Task: estimate the r2SCAN+rVV10 result for a loss peak (mostly the O-H stretch of hydrogen-bonded OH bonded to Si) in the infrared difference spectrum (after less before, reacting groups only, field normal to the surface, 20 cm-1 line width) of the step Hf-O-H* + Hf(NMe2)4 → Hf-O-Hf(NMe2)3* + HNMe2 (earlier: HfCl4 binds at O-H and loses Cl as HCl, then H2O replaces the grafted group's Cl with OH, releasing HCl (three times)) on low-cristobalite SiO2(101) (single-silanol coverage: 4.9 nm⁻²) (1.6 nm² per periodic cell) (remark: not checked against measurements; the product may have lower forms).
Answer: infrared intensity lost (per cell, as that of one line of the same height) 250 km/mol

Q: What does r2SCAN+rVV10 give for a loss peak (mostly the Mo-N stretch of N bonded to Mo and Si) in the infrared difference spectrum (after less before, reacting groups only, field normal to the surface, 20 cm-1 line width) of the step N-MoCl4* + NH3 → N-MoCl3(NH2)* + HCl (earlier: MoCl5 binds at N-H and loses Cl as HCl; one surface proton had also moved) on β-Si3N4(0001) with surface densities of 6.0 nm⁻² for NH2 and 6.0 nm⁻² for NH (1.5 nm² per periodic cell) (remark: not checked against measurements; the product may have lower forms)?
A: The infrared intensity lost (per cell, as that of one line of the same height) is 140 km/mol.